Computed values

CdZn$_{2}$STe$_{2}$ (space group I-4m2), +3% [001] uniaxial strain, lateral dimensions fixed | DD-PBE0 | calculated smallest direct gap 1.473 eV
Fe$_{3}$CoNi$_{2}$ (space group P4/mmm) | HISS (remark: doubtful: the cell isn't fully relaxed) | density of states within about 0.2 eV of the Fermi level 0.255 states/eV per atom | spin polarisation near the Fermi level -18.17 % | largest spin moment on one atom 3.509 μB